Calculated properties

the gas-phase dissociative electron attachment e⁻ + HfCpF → HfCp + F⁻ by PBE0-D3(BJ)//ωB97X-D3(BJ) (remark: not checked against measurements) -> 0 K thermochemical limit for the reaction 3.60 eV
electron-impact dissociative attachment of IrF(NH2) gas forming Ir(NH2) and F⁻ by CCSD(T)//ωB97X-D3(BJ) (remark: not checked against measurements; a ground state's spin is unsure) -> 0 K thermochemical limit for the reaction 1.41 eV
the gas-phase dissociative ionization e⁻ + Ni(CO)2(thf) → Ni(CO)(thf)⁺ + CO + 2 e⁻, thf: tetrahydrofuran by B2GP-PLYP-D3(BJ)//ωB97X-D3(BJ) (remark: not checked against measurements; the double hybrid and the other functionals disagree) -> 0 K thermochemical limit for the reaction 9.15 eV
dissociative ionization of gaseous CoOCl into CoCl + O⁺ + 2 e⁻ by electron impact by CCSD(T)//ωB97X-D3(BJ) (remark: not checked against measurements; some of this molecule's thresholds have a large triples correction; spin-contaminated) -> 0 K thermochemical limit for the reaction 18.08 eV
the gas-phase dissociative ionization e⁻ + HfCpH → HfCp⁺ + H + 2 e⁻ by PBE0-D3(BJ)//ωB97X-D3(BJ) (remark: not checked against measurements; a ground state's spin is unsure; a structure keeps a stray imaginary mode) -> 0 K thermochemical limit for the reaction 8.91 eV
electron-impact ion-pair formation from gas-phase SnHF giving SnF⁺ and H⁻ by PBE0-D3(BJ)//ωB97X-D3(BJ) (remark: not checked against measurements) -> 0 K thermochemical limit for the reaction 9.15 eV
the gas-phase ion-pair formation e⁻ + Au(PH3) → Au⁻ + PH3⁺ + e⁻ by B2GP-PLYP-D3(BJ)//ωB97X-D3(BJ) (remark: not checked against measurements) -> 0 K thermochemical limit for the reaction 8.46 eV
gas-phase dissociative ionization e⁻ + tmeda → (CH3)2NCH2CH2 + NMe2⁺ + 2 e⁻, parent molecule: tetramethylethylenediamine by B2GP-PLYP-D3(BJ)//ωB97X-D3(BJ) (remark: this method's mean absolute error is over its lab check's limit; a ground state's spin is unsure; the ion is taken intact, though it has a lower isomer) -> 0 K thermochemical limit for the reaction 12.00 eV
gas-phase dissociative ionization e⁻ + AlMe3(PMe3) → AlMe3 + PMe3⁺ + 2 e⁻ by B2GP-PLYP-D3(BJ)//ωB97X-D3(BJ) (remark: not checked against measurements) -> 0 K thermochemical limit for the reaction 8.64 eV
gas-phase dissociative electron attachment e⁻ + Co(NMe2) → Co⁻ + NMe2 by CCSD(T)//ωB97X-D3(BJ) (remark: not checked against measurements; a ground state's spin is unsure) -> 0 K thermochemical limit for the reaction 1.56 eV
the gas-phase dissociative electron attachment e⁻ + PF2Cl → PF2⁻ + Cl by CCSD(T)//ωB97X-D3(BJ) (remark: not checked against measurements) -> 0 K thermochemical limit for the reaction 2.92 eV
gas-phase dissociative ionization e⁻ + CH2=CF → CF + CH2⁺ + 2 e⁻, parent molecule: 1-fluorovinyl radical by ωB97M-V//ωB97X-D3(BJ) (remark: not checked against measurements) -> 0 K thermochemical limit for the reaction 15.60 eV
gas-phase dissociative electron attachment e⁻ + Nb(NMe2)5 → Nb(NMe2)4 + NMe2⁻ by B2GP-PLYP-D3(BJ)//ωB97X-D3(BJ) (remark: not checked against measurements) -> 0 K thermochemical limit for the reaction 1.88 eV
gas-phase dissociative ionization e⁻ + SrMe → Sr⁺ + CH3 + 2 e⁻ by CCSD(T)//ωB97X-D3(BJ) (remark: not checked against measurements) -> 0 K thermochemical limit for the reaction 7.01 eV
gas-phase dissociative ionization e⁻ + Ti(MeCp)I3 → Ti(MeCp)I2 + I⁺ + 2 e⁻ by B2GP-PLYP-D3(BJ)//ωB97X-D3(BJ) (remark: not checked against measurements; includes a large, rough spin-orbit shift) -> 0 K thermochemical limit for the reaction 13.08 eV
gas-phase DEA pathway from Nb(NH2)4 to the fragment anion NH2⁻ and its neutral counterpart Nb(NH2)3 by ωB97M-V//ωB97X-D3(BJ) (remark: not checked against measurements) -> 0 K thermochemical limit for the reaction 3.30 eV
gas-phase dissociative electron attachment e⁻ + InCl2(OtBu) → InCl(OtBu)⁻ + Cl by B2GP-PLYP-D3(BJ)//ωB97X-D3(BJ) (remark: not checked against measurements) -> 0 K thermochemical limit for the reaction 0.69 eV
the gas-phase dissociative electron attachment e⁻ + APTES → CH3CH2OSi(CH2CH2)(OCH2CH3)2⁻ (rearranged) + CH2NH2, parent molecule: (3-aminopropyl)triethoxysilane by r2SCAN-D4//ωB97X-D3(BJ) (remark: not checked against measurements) -> 0 K thermochemical limit for the reaction 2.50 eV
the gas-phase dissociative electron attachment e⁻ + Zn(GeH3)Cl → ZnCl + GeH3⁻ by ωB97M-V//ωB97X-D3(BJ) (remark: not checked against measurements) -> 0 K thermochemical limit for the reaction 1.33 eV
gas-phase dissociative ionization e⁻ + GeCl2(py) → GeCl2⁺ + pyridine + 2 e⁻, py: pyridine by ωB97M-V//ωB97X-D3(BJ) (remark: not checked against measurements) -> 0 K thermochemical limit for the reaction 11.09 eV
gas-phase ion-pair formation e⁻ + SnMe2(vinyl) → SnMe(vinyl)⁺ + CH3⁻ + e⁻ by r2SCAN-D4//ωB97X-D3(BJ) (remark: not checked against measurements) -> 0 K thermochemical limit for the reaction 9.24 eV
gas-phase ion-pair formation e⁻ + TaCl(NMe2) → TaCl⁺ + NMe2⁻ + e⁻ by r2SCAN-D4//ωB97X-D3(BJ) (remark: not checked against measurements; a ground state's spin is unsure) -> 0 K thermochemical limit for the reaction 11.21 eV
the gas-phase dissociative ionization e⁻ + CF3SO3H → SO2(OH) + CF3⁺ + 2 e⁻, parent molecule: trifluoromethanesulfonic acid by B2GP-PLYP-D3(BJ)//ωB97X-D3(BJ) (remark: not checked against measurements) -> 0 K thermochemical limit for the reaction 11.83 eV
the gas-phase ion-pair formation e⁻ + Ir(CO)3(NO) → Ir(CO)2(NO)⁻ + CO⁺ + e⁻ by PBE0-D3(BJ)//ωB97X-D3(BJ) (remark: not checked against measurements) -> 0 K thermochemical limit for the reaction 13.20 eV
gas-phase dissociative ionization e⁻ + AlH(nBu) → AlH + nBu⁺ (rearranged) + 2 e⁻ by PBE0-D3(BJ)//ωB97X-D3(BJ) (remark: not checked against measurements) -> 0 K thermochemical limit for the reaction 8.92 eV
the gas-phase ion-pair formation e⁻ + AsO2F → AsOF⁺ + O⁻ + e⁻ by ωB97M-V//ωB97X-D3(BJ) (remark: not checked against measurements; unsure, as CCSD(T) disagrees) -> 0 K thermochemical limit for the reaction 12.25 eV
IrF⁻ + Cl dissociation channel of electron attachment to an isolated IrFCl molecule by B2GP-PLYP-D3(BJ)//ωB97X-D3(BJ) (remark: not checked against measurements) -> 0 K thermochemical limit for the reaction 2.30 eV
the gas-phase dissociative electron attachment e⁻ + SOCl → SO + Cl⁻ by PBE0-D3(BJ)//ωB97X-D3(BJ) (remark: not checked against measurements) -> 0 K thermochemical limit for the reaction -1.09 eV
the gas-phase dissociative electron attachment e⁻ + SnH3(tBu) → SnH3 + tBu⁻ by r2SCAN-D4//ωB97X-D3(BJ) (remark: not checked against measurements) -> 0 K thermochemical limit for the reaction 2.39 eV
gas-phase dissociative electron attachment e⁻ + Si(nPr)Cl → SiCl⁻ + nPr by CCSD(T)//ωB97X-D3(BJ) (remark: not checked against measurements) -> 0 K thermochemical limit for the reaction 1.75 eV
gas-phase dissociative ionization e⁻ + Zn(tBu)2 → Zn(tBu)⁺ + tBu + 2 e⁻ by r2SCAN-D4//ωB97X-D3(BJ) (remark: not checked against measurements) -> 0 K thermochemical limit for the reaction 8.72 eV
gas-phase ion-pair formation e⁻ + SiMe(SiH3) → Si(SiH3)⁺ + CH3⁻ + e⁻ by PBE0-D3(BJ)//ωB97X-D3(BJ) (remark: not checked against measurements) -> 0 K thermochemical limit for the reaction 10.81 eV